DFT results

crystal & space group & system & functional & remark & result \\
\hline
TiRu5Al4 & P4/mmm & - & SOGGA & - & density of states within about 0.4 eV of the Fermi level 0.688 states/eV per atom \\
Ga$_2$AuPt & P-3m1 & Si-for-Ga substitution, 16.7% Si & DFT (PBEsol) & - & density of states within about 0.4 eV of the Fermi level 0.395 states/eV per atom \\
Ru3Ir & P63/mmc & Ni substituting for Ru, 1 in 18 & HSE06 hybrid DFT & - & density of states within about 0.4 eV of the Fermi level 0.675 states/eV per atom \\
Ta6W5Mo & Immm & neutral Ta vacancy (next to 1 Mo and 7 W), 24-atom cell & r2SCAN meta-GGA & - & density of states within about 0.4 eV of the Fermi level 0.802 states/eV per atom \\
Au$_4$Ca$_3$Sr & P4/mmm & neutral Ca monovacancy (site 1 of 3), 32-atom cell & HSE06 hybrid DFT & - & density of states within about 0.4 eV of the Fermi level 0.533 states/eV per atom \\
Nb$_5$ScHf$_2$C$_8$ & Cmmm & far pair & r2SCAN meta-GGA & - & density of states within about 0.4 eV of the Fermi level 0.281 states/eV per atom; interaction energy of the pair (negative for attraction) 0.061 eV \\
MoW$_2$TaSe$_8$ & Cm & neutral W monovacancy (site 1 of 2), 24-atom cell & r²SCAN+D3(BJ)-ATM & doubtful: the average over energy may be far from the value at the Fermi level itself, and can even change the other way & density of states within about 0.4 eV of the Fermi level 0.365 states/eV per atom \\
D0c AlPt$_3$ & - & Ge-for-Pt substitution (site 1 of 2), 16.7% Ge & r²SCAN+rVV10 & - & density of states within about 0.4 eV of the Fermi level 0.429 states/eV per atom \\
In$_2$Ru$_2$LaB & P4/mmm & - & r²SCAN+SOC & - & density of states within about 0.4 eV of the Fermi level 0.409 states/eV per atom \\
Zn$_3$NiSc$_2$ & R-3m & - & WC & - & density of states within about 0.4 eV of the Fermi level 0.845 states/eV per atom \\
Al$_4$CoRu$_3$ & P4/mmm & Ga-for-Co substitution, 1 in 4 & MS0 & - & density of states within about 0.4 eV of the Fermi level 0.580 states/eV per atom \\
In$_2$Cu$_3$PdZr$_2$ & P-4m2 & - & HSE06 hybrid DFT & - & density of states within about 0.4 eV of the Fermi level 0.216 states/eV per atom \\
TaW6Mo & Cmmm & neutral W vacancy (site 2 of 3), 32-atom cell & MGGAC & - & density of states within about 0.4 eV of the Fermi level 0.437 states/eV per atom \\
Al$_3$PtLa$_2$ & R-3m & neutral N interstitial, 24-atom cell & HSE06 hybrid DFT & - & density of states within about 0.4 eV of the Fermi level 0.431 states/eV per atom \\
VW5Mo6 & Immm & - & BLYP & - & density of states within about 0.4 eV of the Fermi level 0.545 states/eV per atom \\
Sr2NiZn3Ga4 & C222 & Hg substituting for Ga (site 1 of 3), 1 in 12 & r²SCAN+SOC & - & density of states within about 0.4 eV of the Fermi level 0.449 states/eV per atom \\
Ta4NbC4 & I4/m & N substituting for C, 1 in 16 & DFT (PBEsol) & - & density of states within about 0.4 eV of the Fermi level 0.346 states/eV per atom \\
CaNbSi2O7 & C2 & neutral O vacancy (site 1 of 4), 33-atom cell & HISS & - & density of states within about 0.4 eV of the Fermi level 0.249 states/eV per atom \\
Cu$_3$AsS$_4$ & P-43m & Sb-for-S substitution, 1 in 16 & DFT-LDA & - & density of states within about 0.4 eV of the Fermi level 0.397 states/eV per atom \\
Ba2IrO4 & I4/mmm & Cd substituting for Ir, 1 in 5 & r2SCAN meta-GGA & - & density of states within about 0.4 eV of the Fermi level 0.468 states/eV per atom \\
B11 AuTi & - & Cu-for-Au substitution, 1 in 16 & DFT (PBEsol) & - & density of states within about 0.4 eV of the Fermi level 0.592 states/eV per atom \\
Pd$_3$Ge & I4/mcm & neutral Pd monovacancy (12-fold site), 32-atom cell & MS0 & - & density of states within about 0.4 eV of the Fermi level 0.355 states/eV per atom \\
GaIn$_6$N$_2$As$_5$ & Cm & - & BEEF-vdW & - & density of states within about 0.4 eV of the Fermi level 0.113 states/eV per atom \\
Al$_3$Pt$_3$PdLa & P2/m & - & r2SCAN meta-GGA & - & density of states within about 0.4 eV of the Fermi level 0.341 states/eV per atom; energy of mixing from LaPt4Al3 and LaPd4Al3 in the R-3m structure 26.04 meV/atom \\
SnPd$_{12}$Sc$_3$ & P4/mmm & - & r2SCAN meta-GGA & - & density of states within about 0.4 eV of the Fermi level 0.574 states/eV per atom \\
Cd$_4$Ba$_2$Li$_4$SiGe$_3$ & Cm & - & r2SCAN meta-GGA & - & density of states within about 0.4 eV of the Fermi level 0.226 states/eV per atom \\
Hf3AuN & Pm-3m & - & DFT (PBEsol) & - & density of states within about 0.4 eV of the Fermi level 0.548 states/eV per atom \\
Al$_2$Hf$_2$Si$_2$C$_5$ & R3m & neutral Si antisite on the Al site (3-fold site), 44-atom cell & HSE06 hybrid DFT & - & density of states within about 0.4 eV of the Fermi level 0.151 states/eV per atom \\
Nb$_6$TiHf & Cmmm & vanadium-for-Nb substitution (next to 2 Hf, 10 Nb and 2 Ti), 1 in 24 & DFT (PBEsol) & - & density of states within about 0.4 eV of the Fermi level 1.504 states/eV per atom \\
Ni$_2$VSi$_3$ & P-4m2 & - & r2SCAN meta-GGA & - & density of states within about 0.4 eV of the Fermi level 0.592 states/eV per atom; shear modulus (Hill average) 76.63 GPa; Young's modulus (Hill average) 200.9 GPa; elastic constant C11 313.0 GPa; elastic constant C12 75.92 GPa; elastic constant C13 136.1 GPa \\
ZnCuTi$_6$ & P4/mmm & neutral Cu antisite on the Zn site, 32-atom cell & HSE06 hybrid DFT & - & density of states within about 0.4 eV of the Fermi level 0.933 states/eV per atom \\
CuGePSe & R3m & Bi-for-Se substitution, 1 in 13 & HSE06 hybrid DFT & - & density of states within about 0.4 eV of the Fermi level 0.167 states/eV per atom \\